DFT results

The (104) surface of Fe5Pt3 in P4/mmm (slab: large) was studied in RPBE, where its adsorption energy of O by RPBE equals -0.772 eV.
Within RPBE, the (0 0 1) surface of KPdSn₃ in I4mm is found to have an adsorption energy of O by RPBE of 0.58 eV, an adsorption energy of CO by RPBE of -0.62 eV and an adsorption energy of O less that of CO by RPBE of 1.21 eV.
Y₃Pd₂Ag₃ in Cmcm (slab: large) was studied in RPBE, where its adsorption energy of O by RPBE equals -2.427 eV.
The (101̄4) surface of HfTaC₂ in R3̄m was studied in RPBE, where its adsorption energy of O by RPBE equals 0.29 eV.
The (010) surface of Zr3TiC4 in Cmmm (slab: large) was studied in RPBE, where its adsorption energy of O by RPBE equals -0.261 eV.
The (1 1 0) surface of Pd₂AuBi in Fm3̄m was studied in RPBE, where its adsorption energy of O by RPBE equals 2.08 eV.
Within RPBE, the (0 0 1) surface of ThAsSe in P4/nmm is found to have an adsorption energy of O by RPBE of -0.086 eV, an adsorption energy of OOH by RPBE of 2.54 eV and an adsorption energy of O less that of OOH by RPBE of -2.63 eV.
Within RPBE, the (1 3 1) surface of YGe₃ in Cmcm is found to have an adsorption energy of O by RPBE of -0.972 eV.